According to rev-vdW-DF2, atomic C on the Al/Ru-terminated RuAl(110) surface (1.3 C atoms/nm², most stable site) has a ν_min(C) (lowest of 3 modes, fixed host) of 123 cm^-1, a second lowest of the three C normal-mode frequencies in a rigid host of 607 cm^-1 and a highest of the three vibrational frequencies of C (host atoms fixed) of 622 cm^-1.
According to rev-vdW-DF2, C absorbed interstitially just under the Al-terminated (001) surface of CuAl2 (θ phase) (C in its lowest-energy position at 2.15–5 Å depth, 1.4 atoms nm⁻²) has a ν_min(C) (lowest of 3 modes, fixed host) of 355 cm^-1, a second lowest of the three C normal-mode frequencies in a rigid host of 463 cm^-1 and a highest of the three vibrational frequencies of C (host atoms fixed) of 642 cm^-1.
According to r²SCAN, one additional C atom incorporated in an amorphous Ta4N5 matrix (single cell, most stable site, neighbours Ta 2.11, 2.18, 2.22, 2.24, 2.26 Å) (remark: a most stable site has a host atom moved to another place, and a lower one may have been missed; a learned potential made the glass) has a carbon vibrational wavenumber in the fixed host (lowest of three modes) of 457 cm^-1, a middle of the three C normal-mode frequencies in a rigid host of 593 cm^-1 and a highest of the three C vibrational frequencies with host atoms fixed of 694 cm^-1.